Calculated properties

| formula | space group | system | method | remark | mean phonon-defect scattering rate τ⁻¹ at 2 THz from the force-constant perturbation V_K alone [ns⁻¹] | mean phonon-defect scattering rate τ⁻¹ at 3 THz from the force-constant perturbation V_K alone [ns⁻¹] | mean phonon-defect scattering rate τ⁻¹ at 4 THz from the force-constant perturbation V_K alone [ns⁻¹] | mean phonon-defect scattering rate τ⁻¹ at 6 THz from the force-constant perturbation V_K alone [ns⁻¹] | mean phonon-defect scattering rate τ⁻¹ at 8 THz from the force-constant perturbation V_K alone [ns⁻¹] | mean phonon-defect scattering rate τ⁻¹ at 12 THz from the force-constant perturbation V_K alone [ns⁻¹] |
|---|---|---|---|---|---|---|---|---|---|---|
| 3C-SiC | F-43m | interstitial B (B_i), q = +3, defect density 1×10²⁰ cm⁻³, without phonon-carrier scattering | r2SCAN + T-matrix and Boltzmann transport | this method missed its lab check on dopants that give free carriers; the defect's scattering is probably a little low | 0.018 | 0.11 | 0.49 | 5.0 | 43 | 130 |